interstitial C near the interface of SiO2 on 4H-SiC(11-20), 6.4 Å into the 4H-SiC from interface 1, bonded to 1 C + 2 Si at charge +2, bonded to 1 C + 3 Si at charge -2
functional: hybrid DFT (HSE06)
remark: one site in one model
total spin magnetisation in charge state -2: 0.00 μ_B
minimum bond length at the C atom (C–C bond), charge state -2: 1.466 Å
IAO charge of the C atom, charge state -2: -0.98 e

yttrium nickel silicide YNi2Si2 (I4/mmm, No. 139), orientation-averaged, single crystal, diffuse surface scattering (p = 0)
functional: r²SCAN + a Boltzmann size-effect model
remark: not checked against measurements; its bulk resistivity comes from a calculation that missed its lab check
resistivity at 295 K for a film thickness of 5 nm: 29.1 μΩ-cm
resistivity at 295 K for a film thickness of 10 nm: 23.5 μΩ-cm
resistivity at 295 K for a film thickness of 20 nm: 20.6 μΩ-cm
resistivity at 295 K for a film thickness of 50 nm: 18.8 μΩ-cm

gas-phase abstraction Ru(PhEt)(chd) + OH → Ru(cyclo[CH2CHCHCHCHCH])(PhEt) + H2O, PhEt: ethylbenzene, chd: 1,3-cyclohexadiene
functional: r²SCAN-D4//ωB97X-D3(BJ)
remark: the same calculation in ωB97M-V missed its lab check on transition metals' reaction enthalpies
ΔHr(T = 298 K): -133.9 kJ/mol

Sb-doped SiGe (F-43m, 8.7×10²⁰ cm⁻³, 3.7% of Ge sites substituted), ordered alloy, periodic dopants in charge state q = 0, undoped lattice parameters from r2SCAN, w/o SOC
functional: DFT (r2SCAN)
remark: the same calculation in HSE06 missed its lab check
computed carrier-induced bandgap shift at matched electron density (undoped host, uniform neutralising background): -0.010 eV
electron effective mass from the plasma frequency (undoped host in jellium, same n): 0.376 m_0
unscreened Drude plasma energy with the dopants replaced by jellium at the same free-electron density: 1.78 eV

the reaction AlH(CH3)2Cl* + TiCl3* → Al(CH3)2Cl* + TiHCl3* on Al-terminated Al3Ti(110)
functional: RPBE//rev-vdW-DF2
remark: further bonds break past the saddle
activation barrier with respect to the separately adsorbed reactants: 0.70 eV

gas-phase dissociative ionization e⁻ + SnMe3(SiMe3) → SnMe2(SiMe3)⁺ + CH3 + 2 e⁻
functional: ωB97M-V//ωB97X-D3(BJ)
remark: not checked against measurements
Eth (thermochemical, 0 K): 8.84 eV

Ru adatom on C-covered Ru(0001) (θ = 0.25 ML)
functional: r²SCAN+rVV10
remark: the adatom is metastable, as it's lower once it enters or rearranges the surface; the added element's arrangement is assumed
shortest interatomic distance to C at the equilibrium adsorption site (lowest in energy): 1.88 Å
zad − z_top(clean) at the lowest-energy site: 1.13 Å
Bader charge at the most stable site: 0.48 e
size of the adatom's Hirshfeld spin moment at its lowest-energy binding site: 0.00 μ_B

substitutional nitrogen impurity (N_O) in amorphous In-Ga-Zn-O of composition In:Ga:Zn = 2:1:2, oxygen site, original nearest neighbors: Ga 1.82 Å, In 2.17 Å, In 2.27 Å, In 2.31 Å
functional: HISS
remark: a learned potential made the glass; not checked against measurements, and a related check on crystals missed; one site in one model
(-/+) thermodynamic transition level below the conduction band edge: 1.56 eV
(-/+) thermodynamic transition level above the valence band edge: 1.67 eV

dissociative ionization of gaseous FeO(OH)2 to FeO(OH)⁺ + OH + 2e⁻ by electron impact
functional: ωB97M-V//ωB97X-D3(BJ)
remark: not checked against measurements
Eth (thermochemical, 0 K): 12.55 eV

the gas-phase dissociative ionization e⁻ + Ga(PH3) → Ga⁺ + PH3 + 2 e⁻
functional: ωB97M-V//ωB97X-D3(BJ)
remark: not checked against measurements
Eth (thermochemical, 0 K): 6.05 eV

amorphous HfSiO4, reaction Hf-O + H2O → Hf-OH + H-O of one molecule with one Hf-O bond, at one 2.01 Å bond picked for a low transition state, with the attacked Hf bonded to 6 O, and the leaving O to 1 Si and 1 Hf at an angle of 103° to the bond
functional: rev-vdW-DF2 on r²SCAN+rVV10 geometries
remark: barely checked against measurements; a learned potential made the glass; other bonds change too; probably about 0.2 eV too low, to judge by coupled cluster on molecules; the search is unsure in glasses with a metal; the attacked bond doesn't fully break
energy of the transition state with respect to the separated reactants (free molecule and glass): -0.65 eV

CH3N adsorbed on N/Ti-terminated TiN(100)
functional: rev-vdW-DF2
shortest adsorbate-to-substrate N–Ti bond distance: 1.72 Å
C–H bond length in the adsorbate: 1.11 Å
C–N bond length in the adsorbate: 1.42 Å